(010)-oriented Zn₃Se₂Te surface (space group Cc, #9), 18.4-Å-thick slab by DFT-LDA -> electron affinity 4.23 eV
(110)-oriented Sc₂TiZn₃ surface (space group P4/mmm, #123), 13.7-Å-thick slab by r²SCAN -> density of states within about 0.2 eV of the Fermi level 1.028 states/eV per atom
(001)-oriented Pt₂Au₃Ag₂ surface (space group C2/m, #12), 17.0-Å-thick slab by HSE03 -> density of states within about 0.2 eV of the Fermi level 0.330 states/eV per atom
(010)-oriented Al₃PAs₂ surface (space group Imm2, #44), 6.0-Å-thick slab by TPSS -> electron affinity 5.08 eV
Sn6GeSi5 (space group P3m1), neutral Sn vacancy (site 4 of 6), 36-atom cell by PBE0 (remark: doubtful: the moment doesn't fit the electron count, so bands are partly filled on this k-mesh) -> calculated gap between filled and empty levels 0.000 eV, net spin moment of the cell 0.500 μB, largest spin moment on one atom 0.055 μB
BeCdGe₂As₄ (space group I4̄, #82), bismuth atom occupying a cadmium lattice site, 1 of 5 replaced by PBEsol+D3(BJ) (remark: doubtful: it includes the strain energy of another functional's geometry) -> substitution energy 1.96 eV
(100)-oriented UOS surface (space group P4/nmm, #129), 7.5-Å-thick slab by GGA-PBEsol -> largest spin moment on one atom 1.724 μB
Ba2SiO2S2 (space group P21/m), (010) surface, 15.1 Å film by GGA-PBEsol -> calculated band gap 3.20 eV
Nb14WRh (space group Cmmm) by r2SCAN+SOC -> density of states within about 0.4 eV of the Fermi level 1.039 states/eV per atom
(100)-oriented Sc₂Pd₂Ag surface (space group P4/mbm, #127), 14.7-Å-thick slab by HISS (remark: doubtful) -> density of states within about 0.2 eV of the Fermi level 0.586 states/eV per atom
(100)-oriented Sr₂AlGeAs surface (space group P2₁/m, #11), 14.6-Å-thick slab by GGA-PBEsol -> surface energy 0.36 J/m²
NbPdCu₄ (space group F4̄3m, #216) by TASK -> density of states within about 0.4 eV of the Fermi level 0.487 states/eV per atom